* K2Si4O9 (P-421m): r²SCAN+rVV10 theoretical density 2.20 g/cc, energy above the convex hull of competing phases 90 meV/atom, cohesive energy 5.94 eV per atom; vs measured: K2Si4O9 (phase not stated): density 2.335 g/cm³
* ScIn7Ge7O24(CO4) (P1), (110) surface plane: r²SCAN γ_surf 1.03 J m⁻²
* α-NiMoO4 (C2/m): r²SCAN+rVV10 theoretical density 5.03 g/cc, energy above the convex hull of competing phases 20 meV/atom, cohesive energy 5.58 eV per atom
* Cs2B3C13 (P6/mmm): r²SCAN compression modulus 94 GPa